Calculated properties

Ag2Bi2ZrO4Se2 in I4/mmm, No. 139 ((001) plane strained biaxially by +1.5%) was studied in HSE06, where its strong-absorption onset (α = 10 μm⁻¹) equals 2.314 eV, its R at 589 nm equals 32.63 %, its refractive index at 589 nm equals 3.652, its refractive index at 193 nm equals 1.864 and its extinction coefficient k at 193 nm equals 1.843.